DFT (PBEsol) predicts that an Al-for-Ge substitution (AlGe) in Mg2Cu3Ge in #166 (substitution level 1/4) has a density of states within about 0.4 eV of the Fermi level of 0.258 states/eV per atom.

HSE06 hybrid DFT gives neutral antisite Zn on the Y sublattice (ZnY) (14-fold site) in Y5Zn2Bi in #140 (32-atom supercell) a density of states within about 0.4 eV of the Fermi level of 0.549 states/eV per atom.

DFT (PBEsol) predicts that Si substituting for Ga in Hf6CuGa2 in P-62m (1 in 6) has a density of states within about 0.4 eV of the Fermi level of 0.930 states/eV per atom.

rVV10 gives RuO2 in P42/mnm a density of states within about 0.4 eV of the Fermi level of 0.690 states/eV per atom.

DFT (PBEsol) gives CaAg4P2 in P42/mnm a density of states within about 0.4 eV of the Fermi level of 0.162 states/eV per atom, a shear modulus (Hill average) of 36.67 GPa, a Young's modulus (Hill average) of 97.60 GPa, an elastic constant C11 of 148.5 GPa, an elastic constant C12 of 66.85 GPa and an elastic constant C13 of 73.01 GPa.

DFT (PBEsol) predicts that an In-for-Al substitution (InAl) in Rh5Al in #65 (substitution level 1/6) has a density of states within about 0.4 eV of the Fermi level of 1.145 states/eV per atom.

DFT-LDA gives Zr4TiN5 in #166 a density of states within about 0.4 eV of the Fermi level of 0.358 states/eV per atom.

optB88-vdW predicts that a neutral Ne interstitial in Ca2ScPt7P3 in I-4m2 (26-atom cell) has a density of states within about 0.4 eV of the Fermi level of 0.334 states/eV per atom.

HSE06 hybrid DFT gives Rh3PtAl4 in Pmmm a density of states within about 0.4 eV of the Fermi level of 0.207 states/eV per atom.

r2SCAN meta-GGA gives K3Cu2F7 in I4/mmm a density of states within about 0.4 eV of the Fermi level of 0.182 states/eV per atom, a spin polarisation near the Fermi level of -99.29 % and a largest spin moment on one atom of 0.774 μB.

rVV10 predicts that a Sb-for-Se substitution (SbSe) in 2H-TaSe2 (2.78% Sb substitution) (remark: doubtful: the cells may differ in a second way, such as a distortion that only some of them made, so their differences needn't come from the stated change) has a density of states within about 0.4 eV of the Fermi level of 0.656 states/eV per atom.

SOGGA gives IrAu2Zn5 in #12 a density of states within about 0.4 eV of the Fermi level of 0.291 states/eV per atom.